compound, symmetry, method, calculated minimum direct band gap [eV]
LaZrSbO6, "P312, No. 149", HSE, 4.987